Calculated properties

Q: What does r2SCAN meta-GGA give for a Zn atom (bonded to 4 O; 3.53 Å from the defect) at an O vacancy (charge 0; the missing O was bonded to 1 Ga and 3 Zn; nearest metals Ga at 1.5 Å, Zn at 1.6 Å, Zn at 2.7 Å, Zn at 2.8 Å and Zn at 3.1 Å) in amorphous ternary oxide containing gallium and zinc in a mole ratio of 1 to 5 (remark: such values missed their lab check; a learned potential made the glass)?
A: The C_Q (e²qQ/h) of ⁶⁷Zn is 20.8 MHz and the asymmetry η$_{Q}$ of the quadrupole coupling tensor is 0.37.

Task: estimate the HSE06 hybrid DFT result for a Ga vacancy near the HfO$_{2}$/GaN(0001) interface (0.9 Å into the GaN from interface 1 (Ga-face (0001) GaN against HfO$_{2}$), site bonded to 3 N + 1 O) (remark: one site in one model).
Answer: total spin magnetisation in charge state 0 1 μB, d(N–N), shortest across the vacancy in the 0 charge state 1.42 angstrom and maximum on-site spin moment from Hirshfeld partitioning, on N, charge state 0 0.67 μB

Task: estimate the RPBE//rev-vdW-DF2 result for *HCHO → *HCO + *H on CO*-precovered Ru(0001), 9.8 CO* nm⁻² (simulation cell of 1.02 nm² in the surface plane) (remark: not checked against measurements).
Answer: Δ$_{r}$E for separately adsorbed species -0.14 eV

Q: What does transition-state theory on PBEsol give for a single Ti adatom at an A step (with a square microfacet) of Rh(111) (remark: the same calculation in r2SCAN+rVV10 missed its lab check on barriers)?
A: The terrace diffusion hop rate per path at 25 °C is 1.7e+07 s⁻¹, the terrace diffusion hop rate per path at 100 °C is 2e+08 s⁻¹, the terrace diffusion hop rate per path at 250 °C is 3.1e+09 s⁻¹ and the terrace diffusion hop rate per path at 400 °C is 1.5e+10 s⁻¹.

Q: What does r2SCAN+rVV10 give for the band of the symmetric C-H stretch of CH3 bonded to Si (2 modes per cell) at the reacting site after the step O-H* + SiMe3(OEt) → O-SiMe2(OEt)* + CH4 on α-cristobalite SiO$_{2}$(101) surface with 4.9 single silanol groups per nm² (lateral cell size 1.6 nm²) (remark: the product may have lower forms)?
A: The ⟨d⟩ of the stretching bonds is 1.094 angstrom and the Cartesian interatomic force constant along the bond is 30.1 eV/Å².

Task: estimate the HSE06 hybrid DFT result for N on O's site near the interface of SiO2 on the polar faces of Al0.25Ga0.75N (2.2 Å into the amorphous SiO2 from interface 1, the metal face, (0001), of Al0.25Ga0.75N against SiO2, at a site bonded to 2 Si) (remark: one site in one model; includes a wider rearrangement of the stack; this method missed its lab check).
Answer: vertical trap level above E$_{V}$ of Al$_{0.25}$Ga$_{0.75}$N, charge state +2 → +1 2.24 eV, ionic relaxation energy in charge state +1 after a vertical transition from charge state +2 1.39 eV, vertical trap level above E$_{V}$ of Al$_{0.25}$Ga$_{0.75}$N, charge state +1 → +2 -0.34 eV, ionic relaxation energy in charge state +2 after a vertical transition from charge state +1 1.19 eV and ΔQ = (Σ m$_{i}$ ΔR_i²)^½ between charge states +2 and +1 2.4 amu^½ Å

Task: estimate the HSE06 on r2SCAN geometries result for a Ga atom (bonded to 4 O; 3.90 Å from the defect) at interstitial H (charge -1; as H on metal; nearest metals In at 1.8 Å, In at 2.1 Å, In at 3.1 Å, Ga at 3.3 Å and Ga at 3.3 Å) in amorphous ternary oxide containing indium and gallium in a mole ratio of 1 to 1 (remark: such values missed their lab check; a learned potential made the glass; usually not the lowest form at this charge; includes a lasting rearrangement of the glass).
Answer: ⁷¹Ga quadrupolar coupling constant C_Q 16.8 MHz

Task: estimate the RPBE on r2SCAN geometries result for Zr on W's site in amorphous Ni55W45 (mean over sites) (remark: the same calculation in r2SCAN missed its lab check; a learned potential made the glass; some hops end in hardly any well; only 1 site gave a value; sites were chosen for an easy hop of the host's atom).
Answer: Q − Q$_{self}$ for the vacancy hop, with W as the self-diffusing atom (barrier difference less binding) -0.87 eV

Q: What does RPBE//rev-vdW-DF2 give for CH$_{3}$CH$_{2}$OH* dissociation to CH$_{2}$CH$_{2}$OH* + H* on I/Mo(110) with 5.3 I atoms/nm² (simulation cell of 1.12 nm² in the surface plane) (remark: the barrier may be too high, as the path starts above the reactants' lowest state)?
A: The reverse activation energy relative to the separately adsorbed products is 1.02 eV, the apparent activation barrier, referenced to the gas-phase reactant is 1.84 eV and the change in apparent activation energy relative to the clean surface, both measured from the gas phase is 1.06 eV.

Task: estimate the optB88-vdW on rev-vdW-DF2 geometries result for an ordered monolayer of the sulfonic acid C4H10O3S (R-SO3H → RSO3* + ½ H2, R = butyl) on bare Pt(111) (5 molecules per nm², 1 per cell) (remark: not checked against measurements; includes a rearrangement of the surface).
Answer: ΔE$_{rxn}$ per molecule (vs uncoated surface + gas, negative if favourable) -0.95 eV

Task: estimate the HSE06 on r2SCAN+rVV10 geometries result for rock salt ZnO with Li on 4.17% of the cation sites and compensating vacancies on 2.08% of the O sites (stress-free, one quasi-random Zn46Li2O47 cell) (remark: this method missed its lab check).
Answer: theoretical energy gap (counting any defect levels) 2.47 eV

Task: estimate the RPBE//r2SCAN+rVV10 result for the reaction Zr(tfac)* + F* + Htfac(g) → Zr(tfac)2* + HF(g) (tfac = trifluoroacetylacetonate) at the added Zr atom (originally bonded to 6 F) on β-ZrF$_{4}$(100) with one added ZrF$_{4}$ unit (lateral cell area of 1.54 nm²) (remark: not checked against measurements).
Answer: reaction energy of ligand uptake 0.41 eV

Task: estimate the r2SCAN meta-GGA result for an O atom (neighbours Zn at 1.93 Å (which has 4 O), Zn at 1.98 Å (4 O), Zn at 2.00 Å (4 O), In at 2.35 Å (5 O); 3.05 Å from the defect) at an O vacancy holding one H (charge +1; as H on metal; the missing O was bonded to 3 In and 1 Zn; nearest metals Zn at 1.9 Å, In at 2.1 Å, In at 2.2 Å, In at 2.8 Å and Zn at 3.0 Å) in a-In–Ga–Zn–O with cation ratio In:Ga:Zn = 5:1:3 (remark: not checked against measurements; a learned potential made the glass; without the cell's charged background, about 0.2 eV higher per unit of positive charge; with the core hole its sign may differ).
Answer: O 1s XPS binding energy shift (initial-state approximation) referenced to the mean of all O sites in the defect-free film -0.24 eV and initial-state ΔBE(O 1s) vs. the same atom without the defect 0.32 eV

Task: estimate the PBEsol on HSE06 geometries result for the complex formed by a substitutional N impurity at the O site and a Li interstitial (N$_{O}$–Li$_{i}$) in wurtzite ZnO (space group P6$_{3}$mc) (charge +1, spin 1/2, about Cs symmetry, nucleus: Li with 3 O at 1.92 to 1.94 Å and 6 Zn at 2.38 to 2.48 Å, part of the defect, 2.45 Å from the atom with the most spin).
Answer: isotropic hyperfine constant a(⁷Li) -1.63 MHz, lithium-7 axial hyperfine parameter (A∥ − a$_{iso}$)/2 1.00 MHz, C$_{Q}$(⁷Li) -0.14 MHz and atomic spin population (Voronoi partitioning) -0.001 electrons

Q: What does r2SCAN meta-GGA give for the recoil ejection of Ti from the surface of initially bare TiN(100), then modified (added O: 11.2 per nm²) (kick along the outward normal to the Ti atom, which has 1 Ti-N and 4 Ti-O bonds to the surface and lies 0.42 Å below the highest atom, 0.71 nm² cell at 0 K) (remark: not checked against measurements; the free atom's calculated spin isn't the real one's)?
A: The E$_{removal}$ (neutral Ti to infinite separation, unrelaxed) is 18.56 eV.

Task: estimate the r2SCAN+rVV10 result for the etch step (*Ge)GeF3 + HF(g) + NH3(g) → *GeH + GeF4(g) + NH3(g) (HF breaking the last Ge-Ge back bond, with NH3 as the proton's relay; once the site has reacted with 2 HF) on H-terminated Ge(111) (one H per surface Ge atom) (periodic slab with a lateral area of 1.25 nm²) (remark: may include the relief of strain in an etched pit).
Answer: bond length d_Ge–H in the product for the bond formed in the reaction 1.53 angstrom

Q: What does HSE06 on r2SCAN geometries give for an O atom (bonded to 2 Ga and 1 Zn; to 2 Ga and 2 Zn without the defect; 2.46 Å from the defect) at an O vacancy (charge +2; the missing O was bonded to 2 Ga and 2 Zn; nearest metals Zn at 2.1 Å, Ga at 2.5 Å, Ga at 2.6 Å, Ga at 2.6 Å and Zn at 2.7 Å) in amorphous ternary oxide containing gallium and zinc in a mole ratio of 1 to 2 (remark: such values missed their lab check; a learned potential made the glass)?
A: The ¹⁷O C_Q is 5.07 MHz.

Task: estimate the r2SCAN meta-GGA result for the complex formed by a substitutional Zr impurity at the Sc site and a substitutional Zr impurity at the Sc site (Zr$_{Sc}$–Zr$_{Sc}$) in cubic Sc$_{2}$O$_{3}$ (space group Ia$\bar{3}$) (charge state 0, at the Sc site coordinated by 6 O at 2.08–2.16 Å) (remark: such values missed their lab check, which had only other elements).
Answer: Sc 2p binding energy shift relative to defect-free bulk in the initial-state approximation (single atom 2.8 Å from the defect centre) 0.11 eV, Sc 2p binding energy shift relative to defect-free bulk in the initial-state approximation (single atom 3.0 Å from the defect centre) -0.43 eV, Sc 2p binding energy shift relative to defect-free bulk in the initial-state approximation (single atom 3.7 Å from the defect centre) 0.04 eV, Sc 2p binding energy shift relative to defect-free bulk in the initial-state approximation (single atom 4.5 Å from the defect centre) -0.13 eV and Sc 2p binding energy shift relative to defect-free bulk in the initial-state approximation (single atom 4.8 Å from the defect centre) -0.20 eV

Task: estimate the r2SCAN meta-GGA result for an O atom (bonded to 3 Ga and 1 Zn; 3.23 Å from the defect) at interstitial H (charge +1; as a hydroxyl; nearest metals Ga at 2.3 Å, Ga at 2.8 Å, Ga at 2.9 Å, Zn at 2.9 Å and Ga at 3.1 Å) in amorphous ternary oxide containing gallium and zinc in a mole ratio of 5 to 1 (remark: not checked against measurements; a learned potential made the glass; without the cell's charged background, about 0.2 eV higher per unit of positive charge; with the core hole its sign may differ).
Answer: O 1s XPS binding energy shift (initial-state approximation) referenced to the mean of all O sites in the defect-free film 0.07 eV and initial-state ΔBE(O 1s) vs. the same atom without the defect -0.05 eV

Q: What does DFT (PBEsol) give for interstitial B at the tetragonal WSi$_{2}$(110)/N-terminated TiN(111) interface (A = 0.71 nm² per solute, coincidence lattice of 4:9 surface meshes, azimuthal rotation 0.2°, TiN strained by 1.2% and 0.4%) (remark: not checked against measurements; an idealized interface, with no sites tried inside the TiN)?
A: The minimum segregation energy over all sites, referenced to an interstitial site in bulk WSi$_{2}$ (negative = attractive) is -2.62 eV.

Q: What does r2SCAN with semicore states give for an O atom (bonded to 4 In at 2.16 to 2.24 Å) in a-In–Ga–Zn–O with cation ratio In:Ga:Zn = 3:2:1 (defect-free, melt-quenched sample 7) (remark: such values missed their lab check; a learned potential made the glass)?
A: The ¹⁷O C_Q is 1.15 MHz.

Task: estimate the PBEsol on r2SCAN geometries result for the recoil ejection of NH from the surface of F,H-passivated GaN(10$\bar{1}$0) (1 F per outermost Ga, 1 H per outermost N) (T = 0 K, supercell area 0.99 nm², outward normal recoil of the whole NH species, with its N atom 1.60 Å deeper than the topmost atom and 3 N–Ga bonds to the surface) (remark: not checked against measurements).
Answer: single-point removal energy of neutral NH with no geometry optimization 7.03 eV

Q: What does transition-state theory on r2SCAN+rVV10 give for the reaction Al-O + CH3OH → Al-OCH3 + H-O of one molecule with one Al-O bond in a-LaAlO$_{3}$ (attack on Al in one AlO4 unit, breaking a representative 1.75 Å bond to O with 2 Al and 2 La neighbors at 85°, 121° and 126° to that bond) (remark: not checked against measurements; a learned potential made the glass; other bonds change too; may be several orders of magnitude too high; the search is unsure in glasses with a metal; includes the molecule's move from another atom, where it may react more easily; the attacked bond doesn't fully break; a higher saddle may lie on the way; no tunnelling or back reaction)?
A: The log10 rate coefficient (s⁻¹, molecule already at the bond, 25 °C) is 1.9.

Q: What does HSE06 + one-dimensional multiphonon theory give for a P-on-In antisite defect (P$_{In}$) in zinc-blende InP (total magnetization (μB): 0 for q = +2, 1 for q = +1) (remark: such values missed their lab check badly, and real capture can be far faster)?
A: The direct MPE hole capture cross section at 300 K (initial charge +1) is 1.9e-17 cm², the direct MPE hole capture cross section at 150 K (initial charge +1) is 9.7e-19 cm², the direct MPE hole capture cross section at 450 K (initial charge +1) is 6.3e-17 cm², the C$_{p}$ (300 K, direct multiphonon capture, defect charge q = +1 before capture) is 2.7e-10 cm³/s and the activation energy of the hole capture cross section near 300 K for charge state +1 is 0.09 eV.

Q: What does r2SCAN meta-GGA give for a Ga atom (with a share of the trapped electrons; neighbours O at 1.89, 1.89 and 1.90 Å; nearest metal Zn at 2.51 Å; 3.22 Å from the defect) at interstitial H (charge -1; as a hydroxyl; nearest metals Zn at 2.5 Å, Ga at 2.5 Å, Zn at 2.5 Å, Ga at 2.6 Å and Ga at 3.0 Å) in amorphous ternary oxide containing gallium and zinc in a mole ratio of 1 to 1 (remark: not checked against measurements; a learned potential made the glass; metals trap two of the electrons; includes a lasting rearrangement of the glass; without the cell's charged background, about 0.2 eV higher per unit of positive charge; with the core hole its sign may differ)?
A: The Ga 1s XPS binding energy shift (initial-state approximation) referenced to the mean of all Ga sites in the defect-free film is -0.37 eV and the initial-state ΔBE(Ga 1s) vs. the same atom without the defect is -0.25 eV.

Task: estimate the r2SCAN+rVV10 result for a shorted capacitor of wurtzite AlN (0001) between W(110) electrodes (8 cation planes thick, bcc W strained to fit the film, abrupt single-domain model, polarized from bottom to top, with one N vacancy in the layer of cation plane 6 from the bottom, one per 42 Å², neutral cell, planes counted from the interface that the polarization points away from) (remark: not checked against measurements).
Answer: DOS at the Fermi level in cation layer 7 0.0044 per eV per cation and DOS at the Fermi level in cation layer 8 0.020 per eV per cation

Task: estimate the optB86b-vdW on r2SCAN geometries result for vacancy-mediated migration of La in Mo$_{3}$Si (space group Pm$\bar{3}$n) (substitutional on the Mo site, paired with a Mo vacancy, chemical potentials limited by the elemental phases or spontaneous vacancy formation, competing compounds neglected) (remark: the same calculation in r2SCAN missed its lab check; diffusion in real samples may be far faster).
Answer: activation energy for diffusion including vacancy formation in the molybdenum-rich limit 3.92 eV and activation energy for diffusion including vacancy formation in the silicon-rich limit 3.51 eV

Task: estimate the ωB97M-V//ωB97X-D3(BJ) result for the gas-phase reaction CpTa(CO)4 + HBr → TaBr(CO)$_{4}$ + C5H6 (remark: this method missed its lab check on activation energies).
Answer: activation enthalpy ΔH‡ at 298 K for the singlet pathway from isolated reactants 136.1 kJ/mol

Q: What does rev-vdW-DF2 give for the reaction NiCl2* + H* → NiCl* + HCl* on Si-terminated NiSi2(111) precovered with 7.8 H per nm² (1.15 nm² cell) (remark: this method missed its lab check on clean surfaces' barriers; the layer rearranges into a higher form than its reference, and a lower one may exist; it may split as it lands)?
A: The reaction barrier referenced to the separately adsorbed reactants is 1.05 eV.

Q: What does HSE06 ΔSCF on r2SCAN+rVV10 geometries give for a surface Hf atom (bonded to 6 O, and to O of the adsorbate; 1.3 Å below the adsorbate-free surface's top heavy atom) beside intact adsorbed CF3COOH on clean m-HfO$_{2}$($\bar{1}$11) (θ = 0.76 nm⁻²) (remark: its lab check passed, but had no case like this; its calibration, in a metal, may not carry over; at best metastable, as a reacted form is lower; a bond of the surface opens; less sure for a transition metal in a compound)?
A: The Hf 4f7/2 core-level binding energy (CLBE, from the surface's pre-adsorption vacuum level, aligned to one measured peak) is 21.71 eV.

Task: estimate the HSE06-D3(BJ)//r2SCAN+rVV10 result for the reaction O-H* + Ta(NtBu)(NMe2)3 → O-Ta(NtBu)(NMe2)2* + HNMe2 (first ligand exchange) on hydroxylated α-Al$_{2}$O$_{3}$ (0001) with a bridging OH density of 15.3 nm⁻² (periodic cell with a 1.37 nm² cross section) (remark: r2SCAN+rVV10 missed its lab check on barriers; a lower path may exist; includes a rearrangement after desorption).
Answer: overall energy barrier including desorption (largest rise from any state to a subsequent one) 0.80 eV

Task: estimate the r2SCAN ΔSCF result for a Ga atom (neighbours O at 1.83, 1.89 and 1.90 Å; H at 1.53 Å; nearest metal Ga at 2.88 Å; 1.53 Å from the defect) at interstitial H (charge -1; as H on metal; nearest metals Ga at 1.5 Å, In at 2.5 Å, Ga at 2.6 Å, Ga at 3.1 Å and In at 3.4 Å) in amorphous ternary oxide containing indium and gallium in a mole ratio of 2 to 1 (remark: not checked against measurements; a learned potential made the glass; usually not the lowest form at this charge; includes a lasting rearrangement of the glass; without the cell's charged background, about 0.2 eV higher per unit of positive charge).
Answer: Ga 2p binding energy relative to the average for gallium in the defect-free film 0.00 eV